DFT results

Q: What does r2SCAN meta-GGA give for BaZn2Al3 [P6/mmm, no. 191]?
A: The stiffness coefficient c11 is 105 GPa, the stiffness coefficient c12 is 26.5 GPa, the stiffness coefficient c13 is 40.4 GPa, the stiffness coefficient c33 is 120 GPa and the stiffness coefficient c44 is 42.7 GPa.

Task: estimate the HSE06 hybrid DFT result for C6H13CdNO9 [P21].
Answer: calculated Eg 6.40 eV

Task: estimate the r2SCAN meta-GGA result for Sc3ZrIn4 [Pmma, no. 51].
Answer: avg. Bader vol. (Sc) 13.7 Å³, avg. Bader vol. (Zr) 20.1 Å³ and avg. Bader vol. (In) 29.2 Å³

Q: What does r²SCAN+rVV10 give for AgOF2 [C2, no. 5]?
A: The stiffness coefficient c11 is 12.0 GPa, the stiffness coefficient c12 is 11.5 GPa, the stiffness coefficient c13 is 7.9 GPa, the stiffness coefficient c22 is 37.9 GPa, the stiffness coefficient c23 is 21.5 GPa and the stiffness coefficient c33 is 65.7 GPa.